When Ag2ZnI4 [I-4] is calculated with at 0 K, r2SCAN, the largest component of the clamped Pockels tensor is 5.66 pm/V, the max. n³r^S is 52.7 pm/V and the maximum clamped EO figure of merit n³r/εr (εr in the field direction) is 8.05 pm/V.